Simulation summary

When EuPO4 [P21/c] is calculated with HSE06, the m_spin(Eu) is 5.92 μB. We ran r²SCAN on EuLiPSe₄ [#40] and found that its m_spin(Eu) is 6.78 μB. We ran B3LYP on fluorite EuF₂ and found that its m_spin(Eu) is 6.81 μB. When Eu3Fe5O12 [Ia-3d] is calculated with PBE, the m_spin(Eu) is 6.13 μB and the m_spin(Fe) is 3.26 μB. We ran r²SCAN0 on W₃Eu₂O₁₂ [#15] and found that its m_spin(Eu) is 5.92 μB.